the reaction C2H2* → CHC* + H* on Rh(111) precovered with 4.0 CH3C per nm², 1.01 nm² cell | harmonic transition-state theory on RPBE//rev-vdW-DF2 | log10 of the rate constant of the forward reaction in s⁻¹ at 200 °C 4.1 | log10 of the rate constant of the forward reaction in s⁻¹ at 300 °C 5.8 | log10 of the rate constant of the forward reaction in s⁻¹ at 400 °C 7.0 | log10(k_rev/s⁻¹) at 300 °C, per site at unit coverages 7.4
elementary step CCH2CH2CO* + * → CCHCH2CO* + H* on Ru(0001) | harmonic transition-state theory on rev-vdW-DF2 (remark: this method missed its lab check on barriers) | log10 of the rate constant of the forward reaction in s⁻¹ at 200 °C 9.2 | log10 of the rate constant of the forward reaction in s⁻¹ at 300 °C 9.9 | log10 of the rate constant of the forward reaction in s⁻¹ at 400 °C 10.3 | log10(k_rev/s⁻¹) at 300 °C, per site at unit coverages 8.2
formation of Mo(CH3C(O)CC(CH3)O)(acac)2* + OH* from Mo(acac)3* + O* over Mo(110), acac: acetylacetonate | harmonic transition-state theory on r²SCAN+rVV10//rev-vdW-DF2 (remark: the same calculation in rev-vdW-DF2 missed its lab check on barriers; the barrier may be too low, as DFT didn't follow the whole path) | common logarithm of the rate constant of the forward reaction in s⁻¹ per site, at 200 °C and unit coverages -5.5 | common logarithm of the rate constant of the forward reaction in s⁻¹ per site, at 300 °C and unit coverages -2.3 | common logarithm of the rate constant of the forward reaction in s⁻¹ per site, at 400 °C and unit coverages -0.1 | log10(k_rev/s⁻¹) at 300 °C, per site at unit coverages 5.8
SiHCH3* → CH3* + SiH* on hex. MoSi2(10-11) (Si-term.) | harmonic transition-state theory on RPBE//rev-vdW-DF2 | log10 of the rate constant of the forward reaction in s⁻¹ at 200 °C -0.1 | log10 of the rate constant of the forward reaction in s⁻¹ at 300 °C 2.1 | log10 of the rate constant of the forward reaction in s⁻¹ at 400 °C 3.6 | log10(k_rev/s⁻¹) at 300 °C, per site at unit coverages 0.4
reaction Ir(Cp)* → Ir* + (Cp)* on Ir(111) precovered with 5.8 O per nm², 1.03 nm² surface supercell | harmonic transition-state theory on optB88-vdW//rev-vdW-DF2 (remark: the same calculation in rev-vdW-DF2 missed its lab check on clean surfaces' barriers; DFT didn't follow the whole path) | log10 of the rate constant of the forward reaction in s⁻¹ at 200 °C -14.2 | log10 of the rate constant of the forward reaction in s⁻¹ at 300 °C -9.9 | log10 of the rate constant of the forward reaction in s⁻¹ at 400 °C -6.9 | log10(k_rev/s⁻¹) at 300 °C, per site at unit coverages -4.3